Calculated properties

crystal & symmetry & case & theory & Seebeck coefficient without doping at 900 K [μV/K] \\
\hline
cubic Ni$_{2}$Tl$_{2}$O$_{7}$ & Fd-3m & temperature: 900 & a constant relaxation time in r2SCAN+U with spin-orbit coupling & -54 \\